Task: estimate the r2SCAN+D4 result for orthorhombic ZrCl$_{2}$ in Pmmn.
Answer: computed band gap E$_{g}$ 0.4 eV

Q: What does PBE give for PrRh2Ge2 in I4/mmm (remark: 4f levels left out)?
A: The computed band gap E$_{g}$ is 0.0 eV.

Task: estimate the PBE result for tetragonal CuBeS$_{2}$ in I$\bar{4}$2d.
Answer: computed band gap E$_{g}$ 0.0 eV

Task: estimate the HSE06 result for monoclinic Ti$_{5}$Se$_{3}$S$_{7}$ in Cm.
Answer: computed band gap E$_{g}$ 0.2 eV

Q: What does HSE06 give for orthorhombic Ca$_{2}$PtO$_{4}$ in Pbam?
A: The computed band gap E$_{g}$ is 2.8 eV.

Task: estimate the r2SCAN result for tetragonal Ba$_{10}$O in P$\bar{4}$.
Answer: computed band gap E$_{g}$ 0.0 eV

Task: estimate the PBE result for hexagonal MoSi$_{2}$N$_{4}$ in P6$_{3}$/mmc.
Answer: computed band gap E$_{g}$ 1.7 eV
In the lab, MoSi2N4 (P-6m2) shows a band gap of 1.94 eV (film, 2D layer grown by CVD).

Q: What does r2SCAN give for BaNi3P3 in Pm-3n?
A: The computed band gap E$_{g}$ is 0.0 eV.

Q: What does r2SCAN+U give for monoclinic Li$_{5}$Mn$_{4}$O$_{10}$ in C2?
A: The computed band gap E$_{g}$ is 0.8 eV.

Task: estimate the r2SCAN result for orthorhombic PbYCuSe$_{3}$ in Cmcm.
Answer: computed band gap E$_{g}$ 1.5 eV

Task: estimate the r2SCAN+rVV10 result for tetragonal Cs$_{2}$GeI$_{2}$Cl$_{4}$ in I4/mmm.
Answer: computed band gap E$_{g}$ 0.9 eV

Task: estimate the r2SCAN+U result for Co3Mn7O16 in Pm.
Answer: computed band gap E$_{g}$ 0.7 eV